Computed values

* ordered Ba₀.₅Sr₀.₅AgP [P3̄m1], -1.2% biaxial strain in the (0001) plane: r2SCAN strain normal to the (0001) plane 0.867 %
* HfMoSi2C4 [P3m1], -2% biaxial strain in the (0001) plane: r2SCAN strain normal to the (0001) plane 1.122 %